{"compound": "cyclo[C(C(CH)(CH2))CH(O)CHC(C)CHCH]* + O* → cyclo[C(C(C)(CH2))CH(O)CHC(C)CHCH]* + OH* on Ru(0001)", "method": "RPBE//rev-vdW-DF2", "remark": "not checked against measurements", "reaction energy for separately adsorbed reactants and products [eV]": 0.50}